Calculations on a Pd_{Ga} center in cubic GaAs (total magnetization (μB): 2 for q = -1, 1 for q = -2) with HSE06 hybrid DFT (remark: the spin is unsure; such barriers missed their lab check, and real ones can be far lower) yield a Marcus barrier height for electron trapping at the defect with charge -1 of 0.02 eV and an activation barrier for capture of a hole at charge -2, Marcus model of 1.40 eV.
Calculations on aqueous [Pb(NH3)2(H2O)3]²⁺ (square pyramidal, singlet) with ωB97M-V/SMD//B3LYP-D4 with 12 explicit outer waters yield an intrinsic atomic orbital charge summed over the explicit outer waters of 0.36 e.
With HSE06 hybrid DFT, we obtain for an O atom (bonded to 1 C at 1.43 Å and 1 Si at 1.62 Å with an angle of 137°; 2.6 Å from the defect's centre; 0.6 Å into the amorphous SiO2 from the interface at the C face (000-1) of 4H-SiC) at interstitial H (charge +1; 0.1 Å into the amorphous SiO2 from the interface at the C face (000-1) of 4H-SiC) in a stack of SiO2 (nitrided) on SiC (4H polytype, polar planes) (remark: one small model of the interface) an IAO partial charge on O in the ground state of -0.67 e.
With r2SCAN meta-GGA, we obtain for a Cd_{Si} center in WSi2 [No. 139] (chemical potentials bounded by the elemental phases or spontaneous vacancy formation, competing compounds not considered) (remark: not checked against measurements; may not be converged with the cell's size) a dissolution energy of Cd from bulk Cd (W-rich) of 2.24 eV and a dissolution energy of Cd from bulk Cd (Si-rich) of 2.71 eV.
Calculations on a Cl atom (in Cl4Mo; bonded to Mo) of reacted MoCl5 (split into Cl4Mo (on Ir and O) and Cl (on Ir)) on Ir(111) with a quarter monolayer of O adsorbed at fcc hollows in a (2×2) pattern (coverage = 0.98/nm2) with r2SCAN ΔSCF on r2SCAN+rVV10 geometries (remark: its lab check passed, but had no case like this; other products may be lower) yield an EB(Cl 2p3/2) (EF = 0, calibrated to one experimental line) of 197.32 eV.
With RPBE ΔSCF on r2SCAN+rVV10 geometries, we obtain for a C atom (in C6H16NSi; bonded to 3 H and C; one of 4 alike) of reacted SiH3(NiPr2) (split into C6H16NSi (on Cu) and H (on Cu)) on clean Cu(100) surface (coverage = 0.99/nm2) (remark: its lab check passed, but had no case like this; other products may be lower; the hole is probably overscreened in this small cell; a charge-transfer final state, so the main line may lie higher) an EB(C 1s) (EF = 0, calibrated to one experimental line) of 285.10 eV.
With r2SCAN on HSE06 geometries, we obtain for the (Sc_{Si}–Si_{C}) defect complex in 4H-SiC (4H polytype, charge 0, spin 1/2, on the quasi-cubic site of C and the quasi-cubic site of Si, about C3v symmetry, nucleus: Si with 4 C at 1.90 Å, 3.22 Å from the atom with the most spin) a N↑ − N↓ in the atom's Voronoi cell of 0.003 electrons.
With HSE06-D3(BJ), we obtain for the band of the O-H stretch of weakly hydrogen-bonded OH bonded to Si (the higher in wavenumber of 2 such; 3 modes per cell) at the reacting site before the step O-H* + HfI4 → O-HfI3* + HI on hydroxylated (101) face of α-cristobalite SiO2 with 4.9 OH nm⁻² present as single silanols (simulation cell of 1.6 nm²) a bond length averaged over the stretching bonds of 0.960 Å.
Calculations on Cu migration by the vacancy mechanism in rock-salt TaC [Fm-3m] (path: the lowest for long-range travel, on Ta's site, paired with a vacancy of Ta) with r2SCAN meta-GGA (remark: a rival form or path lies close; not checked against measurements) yield a volume of migration, defined as +∂Em/∂p of 7.2 Å³, a lowest slope of migration energy vs. tensile biaxial strain in the (001) plane among hop orientations of -250 meV/%, a maximum ∂Em/∂ε_biax over orientations, (001) plane, tensile strain positive of -244 meV/%, a min. dE_m/dε over orientations (uniaxial stress ∥ [100], tensile ε > 0) of -108 meV/% and a max. dE_m/dε over orientations (uniaxial stress ∥ [100], tensile ε > 0) of -104 meV/%.
Calculations on the reaction 3 NiSi(s) + Ni(PF3)4(g) → 2/3 Ni5P4(s) + 2/3 NiP2(s) + 3 SiF4(g) with optB88-vdW//rev-vdW-DF2 (remark: this method missed its lab check, putting depositions too far uphill) yield a ΔG_rxn (200 °C, each gas at 1 bar) of -10.51 eV, a ΔG_rxn (300 °C, each gas at 1 bar) of -10.76 eV and a ΔG_rxn (400 °C, each gas at 1 bar) of -10.99 eV.
Calculations on the band of the symmetric Ru-C stretch of CH bonded to two C and Ru (2 modes per cell) at the reacting site after the step RuCp2 → Ru(C5H5)* + C5H5* on clean Ru(0001) surface (simulation cell of 1.0 nm²) with rev-vdW-DF2 (remark: the product may have lower forms) yield a bond length averaged over the stretching bonds of 2.279 Å.
Calculations on the gas-phase ligand-exchange reaction ReF6 + BH3 → ReHF5 + BH2F with r2SCAN-D4//ωB97X-D3(BJ) (remark: not checked against measurements; strong spin-orbit coupling is left out) yield a transition-state enthalpy at 298 K relative to the separated reactants, doublet path, step 1 of 2 of 18.5 kJ mol⁻¹.
Calculations on dissolved Mo in HfC [Fm-3m] (rich limits set by the pure elements or spontaneous vacancies, ignoring other compounds) with optB86b-vdW on r2SCAN geometries (remark: not checked against measurements) yield an activation energy for interstitial diffusion at equilibrium under Hf-rich conditions, referenced to the most stable site of 9.12 eV and an activation energy for interstitial diffusion at equilibrium under C-rich conditions, referenced to the most stable site of 10.54 eV.
Calculations on an O atom (bonded to 3 In and 1 Zn; 3.14 Å from the defect) at an O vacancy holding one H (charge -1; as H on metal; the missing O was bonded to 4 In; nearest metals In at 2.0 Å, In at 2.0 Å, In at 2.5 Å, In at 2.5 Å and Zn at 3.4 Å) in a-InGaZnO (In:Ga:Zn = 10:1:1) with HSE06 on r2SCAN geometries (remark: such values missed their lab check; a learned potential made the glass; it may ionize in a larger cell; metals trap two of the electrons, and in HSE06 such forms are almost never as stable as charge +1) yield a ¹⁷O quadrupole coupling constant (C_Q) of 2.26 MHz.
With r2SCAN+rVV10//rev-vdW-DF2, we obtain for SiH3N(CH3)2 on Si-terminated tetragonal MoSi2(112) with 4.0 PF3 nm⁻² preadsorbed (A = 1.24 nm²) (remark: the same calculation in rev-vdW-DF2 missed its lab check on clean surfaces; the surface itself rearranges; the layer rearranges into a lower form than its reference; an adsorbed state may be short-lived; the layer has a lower arrangement that the search missed; the search may have missed a lower arrangement of the layer) an E_ads (negative if bound) of -0.53 eV.
Calculations on gaseous GaH2(NEtMe) (name: (ethylmethylamido)dihydridogallium) with binary-encounter-Bethe (BEB) theory on G0W0 levels//ωB97X-D3(BJ) (remark: this method missed its lab check) yield a peak electron-impact TICS of 15.4 Å².